According to r2SCAN + transition-state theory, an interstitial H2 molecule in amorphous InGaZnO4 (cooled at 270 K/ps) (mean over sites beside voids) (remark: a learned potential made the glass; not checked against measurements) has a lg of the lowest-barrier H2 → metal–H + hydroxyl rate in s⁻¹, 0 charge state, 100 °C of 6.6, a lg of the lowest-barrier H2 → metal–H + hydroxyl rate in s⁻¹, 0 charge state, 250 °C of 8.1 and a lg of the lowest-barrier H2 → metal–H + hydroxyl rate in s⁻¹, 0 charge state, 400 °C of 8.9.